DFT results

Calculations on NiSe2 (Pa-3) with PBE yield an electronic DOS in a window of about ±0.4 eV centered on the Fermi energy of 0.603 states/eV per atom.
With LDA, we obtain for gallium antimonide-I a volume per atom of 27.8 Å3/atom.
With LDA, we obtain for SbCoS3 (P4mm) an electronic DOS in a window of about ±0.2 eV centered on the Fermi energy of 0.754 states/eV per atom.
Calculations on ordered Zr<sub>0.5</sub>Ti<sub>0.5</sub>N (P4/mmm, #123) with PBEsol yield a lowest zone-center optical phonon frequency (negative if imaginary) of 225.5 cm⁻¹.